Calculated properties

Co8 Fe2 Mn1 Pt1 [#25]
functional: PET-OMat-S (machine-learned potential)
lowest optical phonon at the zone centre (negative if imaginary): 89.37 cm⁻¹

Cd3 Co1 Ni1 O6 [#167]
functional: PBE+U
energy of formation: -1.15 eV/atom